Calculated properties

The band of the Ge-Si stretch of Si bonded to three C and Ge (one mode per cell) at the reacting site after the step Ge-H* + SiMe3(NMe2) → Ge-SiMe3* + HNMe2 on Ge(100)-(2×1)-H phase with all dimers doubly occupied as H–Ge–Ge–H (simulation cell of 1.3 nm²) was studied in rev-vdW-DF2 (remark: the product may have lower forms), where its band position (harmonic approximation) equals 327 cm^-1. A complex of a Mg substitutional on Sc and a H interstitial in cubic scandium(III) oxide (space group Ia3̄) (charge 0, C1 symmetry, local vibrational mode: the highest of 3, mainly a stretch of O-H) was studied in RPBE at r2SCAN's lattice (remark: rough, as the stretch pulls hard on its neighbours), where its harmonic wavenumber ν̃ equals 2708 cm^-1. A loss peak (mostly the antisymmetric N-H stretch of hydrogen-bonded NH2 bonded to Hf and Si) in the infrared difference spectrum (after less before, reacting groups only, field normal to the surface, 20 cm-1 line width) of the step N-HfCl3* + N2H4 → N-HfCl2(NHNH2)* + HCl (earlier: HfCl4 binds at N-H and loses Cl as HCl) on β-Si₃N₄(0001) surface terminated with 6.0 NH₂ and 6.0 NH per nm² (simulation cell of 1.5 nm²) was studied in r2SCAN+rVV10 (remark: such values missed their lab check in r2SCAN+rVV10; the product may have lower forms), where its band position (harmonic approximation) equals 3468 cm^-1. Within HSE06 at r2SCAN's lattice, a complex of an O substitutional on As and a H interstitial in B3 aluminum arsenide (charge +2, Cs symmetry, local vibrational mode: the highest of 7, mainly a stretch of O-H) is found to have a harmonic frequency calculated in the 64-atom host supercell with one k-point of 3592 cm^-1. Within RPBE at r2SCAN's lattice, a Li substitutional on Hf in baddeleyite-type hafnium dioxide (charge -1, C1 symmetry, local vibrational mode: the only one, mainly a stretch of O-O) (remark: its lab check passed, but had no case like this; may lie within the host's longitudinal optical band) is found to have a harmonic wavenumber ν̃ of 837 cm^-1. Within HSE06 at r2SCAN's lattice, P on Ga's site in zinc-blende GaAs (space group F-43m) (charge +2, Td symmetry, local vibrational mode: the only one, 3-fold degenerate) is found to have a harmonic frequency calculated in the 64-atom host supercell with one k-point of 345 cm^-1. Within r2SCAN+rVV10, the band of the C-H stretch of CH bonded to two C and Hf (mixed with the O-H stretch of hydrogen-bonded OH bonded to Si; 11 modes per cell) at the reacting site after the step O-Hf(C5H5)2Cl* + H2O → O-Hf(C5H5)2(OH)* + HCl (earlier: HfCp2Cl2 binds at O-H and loses Cl as HCl) on (101) surface of α-cristobalite SiO₂ with 4.9 Q³ silanols/nm² (simulation cell of 1.6 nm²) (remark: such values missed their lab check in r2SCAN+rVV10; the product may have lower forms) is found to have a mean harmonic wavenumber weighted by IR intensity of 3226 cm^-1 and a harmonic wavenumber after deuteration (H → D) of 2386 cm^-1. The band of the symmetric W-N stretch of N bonded to two C and two W (mixed with the torsion of CH3 bonded to N; one mode per cell) at the reacting site after the step SiMe3(NMe2) → SiMe3* + NMe2* on W(110) covered by half a monolayer of O in 3-fold hollow sites with (2×1) periodicity (simulation cell of 1.1 nm²) was studied in rev-vdW-DF2 (remark: such values missed their lab check in r2SCAN+rVV10; the product may have lower forms), where its band position (harmonic approximation) equals 320 cm^-1. A complex of a Be substitutional on Ga and a P substitutional on N in hexagonal gallium(III) nitride (charge +1, C1 symmetry, local vibrational mode: the highest of 8) was studied in RPBE at r2SCAN's lattice, where its harmonic wavenumber ν̃ equals 866 cm^-1. Within rev-vdW-DF2, the band of the in-plane vibration of H bonded to three Ru (mixed with the up-and-down vibration of H bonded to three Ru; the higher in wavenumber of 2 such; 3 modes per cell) at the reacting site after the step SiH3* → SiH2* + H* (earlier: SiH4 dissociates at its bond to H) on bare ruthenium (0001) substrate (simulation cell of 1.0 nm²) (remark: such values missed their lab check in r2SCAN+rVV10; other bonds also changed, which the equation doesn't show; the product may have lower forms) is found to have a mean harmonic wavenumber weighted by IR intensity of 737 cm^-1. Within RPBE at r2SCAN's lattice, a complex of a Mg substitutional on Al and a N substitutional on O in rhombohedral perovskite lanthanum aluminum oxide (charge +2, C1 symmetry, local vibrational mode: the 2nd highest of 2 found about its light atoms) (remark: its lab check passed, but had no case like this) is found to have a harmonic wavenumber ν̃ of 864 cm^-1. Within rev-vdW-DF2, the band of the symmetric N-C stretch of CH3 bonded to N (one mode per cell) at the reacting site before the step SiMe3* → SiMe2* + Me* (earlier: SiMe3(NMe2) dissociates at its bond to NMe2) on bare Al(111) (1.1 nm² cell) (remark: such values missed their lab check in r2SCAN+rVV10) is found to have a band position (harmonic approximation) of 880 cm^-1.